Simulation summary

TaW7N8 [Pm, #6], neutral W-site vacancy (site 1 of 7), 32-atom supercell by r²SCAN -> DOS near EF (about ±0.4 eV) 0.361 states/eV per atom
NbSiC2 [P6_3mc, #186], neutral H interstitial, 32-atom supercell by revPBE (remark: doubtful: the average over energy may be far from the value at the Fermi level itself, and can even change the other way) -> DOS near EF (about ±0.4 eV) 0.390 states/eV per atom
tetragonal WSi2 [I4/mmm, #139], neutral C interstitial, 27-atom supercell by GGA-PBE -> DOS near EF (about ±0.4 eV) 0.160 states/eV per atom
WTi2VO8 [Cmm2, #35], neutral O-site vacancy (site 1 of 4), 24-atom supercell by GGA-PBE -> DOS near EF (about ±0.4 eV) 0.433 states/eV per atom, degree of spin polarisation around EF 38.10 %, total magnetic moment per cell 5.969 Bohr magnetons, max. atomic spin moment ms 1.512 Bohr magnetons
Cu8Sb3As [P4mm] by GGA-PBEsol -> DOS near EF (about ±0.4 eV) 0.304 states/eV per atom
CoNi3Si8 [Cmmm, #65], Cu at the Ni position (site 1 of 2), 1 of 6 replaced by GGA-PBEsol -> DOS near EF (about ±0.4 eV) 0.259 states/eV per atom
Li2Ga [Cmcm, #63], Ge at the Ga position, 1 of 12 replaced by GGA-PBEsol -> DOS near EF (about ±0.4 eV) 0.221 states/eV per atom
MnFe2Ni5 [Cmmm, #65], Al at the Fe position (site 1 of 2), with 25% aluminum by GGA-PBE -> DOS near EF (about ±0.4 eV) 0.937 states/eV per atom, degree of spin polarisation around EF -18.05 %, total magnetic moment per cell 18.4 Bohr magnetons, max. atomic spin moment ms 2.776 Bohr magnetons